DFT results

Within r2SCAN+rVV10, Na7AgTe4 (space group P42/nmc, No. 137) is found to have a crystallographic density Dx of 3.56 g/cm³, an energy above the convex hull of competing phases of 32 meV per atom and an E_coh of 2.71 eV atom⁻¹.